Within derived from the RPA on formation and cohesion (on PBEsol's orbitals), orthorhombic Sc₂YLaO₆ in Pmc2₁ is found to have a random-phase approximation (RPA) formation energy E_f normalized per O atom of -6.31 eV.
Within derived from the RPA on formation and cohesion (on PBEsol's orbitals), LaY2GaO6 in Cmc21 is found to have a random-phase approximation (RPA) formation energy E_f normalized per O atom of -5.63 eV.